{"formula": "diamond cubic Si", "sg": "Fd-3m", "case": "interstitial Mn, charge +1, spin 2, about C3v symmetry, nucleus: Si with 4 Si at 2.35 to 2.36 Å, 4.75 Å from the atom with the most spin", "xc": "DD-PBE0 on HSE06 geometries", "N↑ − N↓ in the atom's Voronoi cell [electrons]": 0.006}